First-principles data

## amorphous HfO2 with 6.7 F atoms/nm², F atom (bonded to C, and to Hf of the surface) of intact adsorbed CHF3, θ = 0.84 nm⁻²
HSE06 ΔSCF on r2SCAN+rVV10 geometries results
remark: not checked against measurements; one small patch, and a learned potential made the glass; the surface is metastable, as it has a lower form
core-level F 1s binding-energy shift (relative to F bonded to C in gaseous CHF3): -0.28 eV

## hydroxylated m-ZrO2(-111) slab with 4.5 bridge-bonded OH per nm² of surface, F atom (bonded to Si; accepting an H bond from O) of intact adsorbed SiF4, θ = 0.75 nm⁻²
r2SCAN ΔSCF on r2SCAN+rVV10 geometries results
remark: not checked against measurements; a bond of the surface opens
core-level F 1s binding-energy shift (relative to F bonded to Si in gaseous SiF4): -4.51 eV
initial-state part of the F 1s shift (relative to F bonded to Si in gaseous SiF4): -2.55 eV
final-state (screening) part of the F 1s shift (relative to F bonded to Si in gaseous SiF4): -1.96 eV

## 4H-SiC (P6_3mc, no. 186), nearest-neighbor Al_Si–F_C pair, 4H polytype, charge 0, on the C site with 4 Si at 1.89 Å and the Si site with 4 C at 1.89 to 1.90 Å, atom: F with 1 Si at 1.70 Å and 1 Al at 1.85 Å, part of the defect
HSE06 ΔSCF on r2SCAN geometries results
remark: such values missed their lab check, which had only other elements
core-level F 1s binding-energy shift (relative to F on C's site at charge +1): -0.53 eV

## dried amorphous SiO2, with strained, exposed Si and 1.4 free OH per nm², F atom (in C5HF6O2; bonded to C; one of 6 alike) of reacted hexafluoroacetylacetone (enol) (split into C5HF6O2 (on Si) and H (on O)), coverage 0.69 per nm²
HSE06 ΔSCF on r2SCAN+rVV10 geometries results
remark: not checked against measurements; one small patch, and a learned potential made the glass; the surface is metastable, as it has a lower form; other products may be lower
core-level F 1s binding-energy shift (relative to F bonded to C in gaseous Hhfac, a mean over 6 such atoms): -0.65 eV

## hydrogen-terminated silicon (110) with one hydrogen atom on each outermost silicon atom, F atom (in F2HN, which has no bond to the surface; bonded to N; one of 2 alike) of reacted NF3 (split into F2HN (with H from the slab, with no bond to the surface) and F (on Si)), θ = 0.80 nm⁻²
HSE06 ΔSCF on r2SCAN+rVV10 geometries results
remark: not checked against measurements; other products may be lower; less sure, as electrons probably drifted into a level that the hole pulls down
core-level F 1s binding-energy shift (relative to F bonded to N in gaseous NF3): -2.64 eV

## hydroxylated α-Al2O3(0001), with 15.3 bridging OH per nm², F atom (bonded to P) of intact adsorbed PF5, coverage 0.73 per nm²
PBEsol ΔSCF on r2SCAN+rVV10 geometries results
remark: not checked against measurements; at best metastable, as a reacted form is lower; a bond of the surface opens
core-level F 1s binding-energy shift (relative to F bonded to P in gaseous PF5, a mean over 5 such atoms): -3.90 eV

## bare anatase TiO2(101), F atom (bonded to C; one of 2 alike) of intact adsorbed CHF3, coverage 0.86 per nm²
r2SCAN ΔSCF on r2SCAN+rVV10 geometries results
remark: not checked against measurements
core-level F 1s binding-energy shift (relative to F bonded to C in gaseous CHF3): -0.85 eV
initial-state part of the F 1s shift (relative to F bonded to C in gaseous CHF3): 0.36 eV
final-state (screening) part of the F 1s shift (relative to F bonded to C in gaseous CHF3): -1.21 eV

## hydroxylated (0001) slab of hexagonal La2O3 (OH coverage: 10.0 nm⁻²), F atom (bonded to La of the surface; accepting 2 H bonds from O) of reacted ClF3 (split into ClF2 (on La) and F (on La)), θ = 0.83 nm⁻²
PBEsol ΔSCF on r2SCAN+rVV10 geometries results
remark: not checked against measurements; one of several forms of this termination; the surface is metastable, as it has a lower form; other products may be lower; a little less sure, as it converged slowly
core-level F 1s binding-energy shift (relative to F bonded to Cl in gaseous ClF3, a mean over 3 such atoms): -5.68 eV

## Si0.5Ge0.5(100)-p(2×2) (clean, asymmetric-dimer model), F atom (bonded to Ge of the surface) of reacted SF6 (split into F3S (on Ge), F (on Ge) and 2 × F (on Si)), θ = 0.82 nm⁻²
r2SCAN ΔSCF on r2SCAN+rVV10 geometries results
remark: not checked against measurements; one random arrangement of the alloy; other products may be lower
core-level F 1s binding-energy shift (relative to F bonded to S in gaseous SF6): -5.96 eV
initial-state part of the F 1s shift (relative to F bonded to S in gaseous SF6): -2.94 eV
final-state (screening) part of the F 1s shift (relative to F bonded to S in gaseous SF6): -3.02 eV

## clean Cu(111) surface, F atom (bonded to 3 Cu of the surface) of the adsorbed product of the step MoF6 → MoF5* + F*, θ = 1.14 nm⁻²
r2SCAN ΔSCF on r2SCAN+rVV10 geometries results
remark: not checked against measurements; may be in another magnetic state; the product may have lower forms
core-level F 1s binding-energy shift (relative to F bonded to Mo in gaseous MoF6, after adding the adsorbate-free surface's work function): -5.76 eV
initial-state part of the F 1s shift (relative to F bonded to Mo in gaseous MoF6, after adding the adsorbate-free surface's work function): -2.33 eV
final-state (screening) part of the F 1s shift (relative to F bonded to Mo in gaseous MoF6, after adding the adsorbate-free surface's work function): -3.43 eV

## bare (10-10) facet of hexagonal wurtzite ZnO, F atom (in F5W; bonded to W; F-W 1.83 Å; one of 3 alike) of the adsorbed product of the step WF6 → WF5* + F*, θ = 0.75 nm⁻²
HSE06 ΔSCF on r2SCAN+rVV10 geometries results
remark: not checked against measurements; the product may have lower forms; less sure, as electrons probably drifted into a level that the hole pulls down
core-level F 1s binding-energy shift (relative to F bonded to W in gaseous WF6): -2.26 eV

## α-quartz GeO2 (P3121), F on O's site next to F on O's site, charge 0, atom: F with 1 Ge at 1.78 Å, part of the defect
PBEsol ΔSCF on r2SCAN geometries results
remark: such values missed their lab check, which had only other elements
core-level F 1s binding-energy shift (relative to F on O's site at charge +1): -3.14 eV